First-principles data

- SrIrZnSn (R3m), Sb_{Sn} defect, substitution level 1/8: HSE06 (remark: doubtful) substitution energy -0.51 eV
- Ru₂RhPt (P4mm): OFR2 density of states within about 0.2 eV of the Fermi level 1.112 states/eV per atom, mean Fermi velocity 4.769 10⁵ m/s
- ordered SrAg₂Te₁.₅S₀.₅ (Amm2): LDA theoretical band gap 0.35 eV
- rock-salt SrPo, (001) slab, slab thickness = 16.9 Å: HISS+SOC theoretical band gap 1.81 eV
- Sr₃Zn₃Ga (P1̄): MS0 density of states within about 0.4 eV of the Fermi level 0.646 states/eV per atom
- InGaS2Se (Cm): r2SCAN lattice constant a 13.09 Å, lattice constant b 3.826 Å, lattice constant c 5.561 Å
- CrAl (Imma), (110) slab, slab thickness = 8.6 Å: PBEsol (remark: doubtful) work function 4.24 eV
- NaMg₂InSe₄ (I4̄2m): HSE06 volume 28.4 Å³ per atom
- SrCa₂Mg₉ (R3̄m), Y_{Ca} defect, substitution level 1/8: HSE06 substitution energy 0.00 eV
- EuGa₄ (I4/mmm), (100) slab, slab thickness = 6.5 Å: r2SCAN net moment 1.41 μB per atom
- ordered PtSSe₀.₅Te₀.₅ (Cm), Bi_{Pt} defect (next to 1 S, 2 Se and 3 Te), substitution level 1/12: LDA (remark: doubtful: it includes the strain energy of another functional's geometry) substitution energy 1.12 eV
- Mg₅CdS₆ (C2/m), (010) slab, slab thickness = 16.6 Å: HSE12 electron affinity 2.98 eV
- BiTe₂ (C2/m): r2SCAN+D3(BJ) theoretical band gap 0.54 eV
- ordered In₀.₇₅Ga₀.₂₅Te₀.₁₂₅Se₀.₈₇₅ (Cm), two-dimensional crystal, 1-layer: PBEsol+D3(BJ) (remark: doubtful) electron affinity 4.08 eV
- Zr₄NS, film with its surfaces parallel to the (110) planes, thickness ≈ 8 Å, indexed as {100} in the underlying tetragonal cell, Se substituted for the outermost S: r2SCAN work function 3.01 eV
- Ta₃Au₂ (I4/mmm): EAM (force field) (remark: doubtful: it relaxed to a cell whose proportions differ from the given one's by over 8%) elastic constant C44 65.05 GPa, Poisson's ratio (Hill average) 0.375, longitudinal speed of sound in a polycrystal 3.563 km/s, transverse speed of sound in a polycrystal 1.595 km/s, elastic Debye temperature 203.5 K